Computed values

| formula | symmetry | system | functional | remark | result |
|---|---|---|---|---|---|
| ScAl7N8 | Cm | K interstitial defect (K_i), chemically ordered alloy | r²SCAN | this charge state isn't settled | Bader charge on K for defect charge state q = +1 0.57 e; Bader charge on K for defect charge state q = -1 0.53 e |
| Ta3N5 | Cmcm | interstitial K | r²SCAN | - | Bader charge on K for defect charge state q = +1 0.70 e |
| Al2SbAs | P-4m2 | K-on-Al substitution (KAl), chemically ordered alloy | r2SCAN+rVV10 | - | Bader charge on K for defect charge state q = +1 0.75 e; Bader charge on K for defect charge state q = 0 0.72 e; Bader charge on K for defect charge state q = -1 0.72 e; Bader charge on K for defect charge state q = -2 0.71 e |